Computed values

r²SCAN+rVV10 gives InMe3 adsorbed on bare NiSi(010), in the setting Pnma, whose b is the shortest axis (molecular adsorbate, areal density 0.89 nm⁻²) (remark: partly dissociated, with a bond stretched by over 18%; the thin slab distorts; the surface is metastable, as it has a lower form; at best metastable, as a reacted form is lower in r2SCAN+rVV10) a closest bonding distance of adsorbate In to surface Ni of 2.67 angstrom, a closest bonding distance of adsorbate C to surface Ni of 2.04 angstrom, a largest change in In–C bond distance upon adsorption of 0.469 angstrom and a largest change in C–H bond distance upon adsorption of 0.015 angstrom.